DFT results

We ran HSE06 on r2SCAN geometries on cubic SrTiO3 (Pm-3m) with Sb on 6.25% of the Ti sites (1.0×10²¹ cm⁻³) (periodic array of neutral dopants, at the undoped r2SCAN lattice, no spin-orbit coupling) (remark: not checked against measurements; forms that distort the whole host were lower) and found that its dopant scattering potential for electrons (rms matrix element times cell volume, between states 0.80 Å⁻¹ apart and 0.09 eV from the band edge) is 57 eV Å³.

We ran RPBE//r2SCAN+rVV10 on the etch step (*N)2(*NH)SiF + COF2(g) → (*N)2SiF2 + *NH(COF) (COF2 breaking the Si-N back bond (to *NH)) on amorphous Si3N4 with F and NH surface densities of 4.3 and 4.3 nm⁻², respectively (at the Si that starts bonded to F at 1.59, N at 1.69, N at 1.80 and N at 1.84 Å, whose 1.69 Å bond breaks, 1.16 nm² cell) (remark: not checked against measurements; its edge-sharing tetrahedra may be unusually reactive; one patch of a glass that a learned potential made; one site of one small amorphous model; other bonds change too; the path runs on past a lower adduct; the surface is metastable, as it has a lower form) and found that its reaction energy (from the separated reactants to the product) is 1.79 eV.